DFT results

- YInO3 (Pna21, no. 33): AM05 calculated smallest direct gap 2.779 eV
- ReAlSi (I4mm, no. 107): r²SCAN cell volume per atom 13.5 Å³ per atom